DFT results

compound; system; theory; remark; result
a free-standing (011) film of 8 cation layers cut from polar orthorhombic (Pca21) HfO2; polar axis c, with 1 H2O taken up on each face and 1 × (H⁺ taken off on the positive face and H⁺ added on the negative face) per 37 Å² cell; r2SCAN+rVV10; not checked against measurements; "average M–O_3c bond length on the negative polar face 2.09 Å; average Bader charge of 3-fold cation-coordinated oxygen at the negatively polarized surface -1.30 e; mean bond length ⟨d⟩ between OH and its 1 cation neighbour on the face with negative bound charge 2.03 Å; average QTAIM charge of OH with 1 cation neighbor at the surface with negative polarization charge -0.66 e; mean metal–OH distance for OH bonded to 2 metal atoms at the negative polar face 2.20 Å; average Bader charge of OH coordinated to 2 cations on the negatively polarized surface -0.70 e"
polar o-phase (Pca21) Hf0.5Zr0.5O2 (111) film with 5 layers of metal ions and vacuum on both sides; polar along c, Hf and Zr ordered in alternate layers, positive face with 2 adsorbed H2O minus 1 H⁺, negative face with 2 adsorbed H2O plus 1 H⁺, all per 45 Å²; r2SCAN+rVV10; not checked against measurements; "mean bond distance from O to its 3 nearest-neighbor cations at the surface the polarization points toward 2.16 Å; mean Bader charge of 3-coordinate oxygen at the positively polarised face -1.32 e; mean bond distance from O to its 4 nearest-neighbor cations at the surface the polarization points toward 2.18 Å; mean Bader charge of 4-coordinate oxygen at the positively polarised face -1.34 e; mean length of the bonds from OH to its 2 coordinating metal ions at the positive polar termination 2.25 Å; average QTAIM charge of OH with 2 cation neighbors at the surface with positive polarization charge -0.70 e"
polar o-phase (Pca21) ZrO2 (111) film with 2 layers of metal ions and vacuum on both sides; c as the polar axis, uptake of 4 H2O per surface plus transfer of 1 H⁺ from the positive to the negative surface, cell area 46 Å²; r2SCAN+rVV10; not checked against measurements; "average M–O_3c bond length on the negative polar face 2.13 Å; average Bader charge of 3-fold cation-coordinated oxygen at the negatively polarized surface -1.32 e; average M–O_4c bond length on the negative polar face 2.18 Å; average Bader charge of 4-fold cation-coordinated oxygen at the negatively polarized surface -1.34 e; mean bond length ⟨d⟩ between OH and its 1 cation neighbour on the face with negative bound charge 2.19 Å; average QTAIM charge of OH with 1 cation neighbor at the surface with negative polarization charge -0.69 e"
free-standing (100) film of 2 cation layers cut from body-centred tetragonal (P42/mnm) ZnO; indices in the a, b, c = 5.5, 5.5, 3.3 Å setting, adsorbate-free; r2SCAN+rVV10; not checked against measurements; "average bond length of 3-fold coordinated surface O 1.87 Å; avg. Bader charge of surface O (CN = 3) -1.25 e; average bond length of 4-fold coordinated surface O 1.97 Å; avg. Bader charge of surface O (CN = 4) -1.26 e"
freestanding corundum-type Al2O3 (α phase, R-3c) nanosheet with (01-12) faces and a thickness of 8 cation layers; indexed with a = 4.8 Å, b = 4.8 Å, c = 13.0 Å, slab cell relaxed in plane, per-area values normalized to the as-cut area, no adsorbates; r2SCAN+rVV10; not checked against measurements; "average bond length of 3-fold coordinated surface O 1.84 Å; avg. Bader charge of surface O (CN = 3) -1.65 e; average bond length of 4-fold coordinated surface O 1.92 Å; avg. Bader charge of surface O (CN = 4) -1.68 e"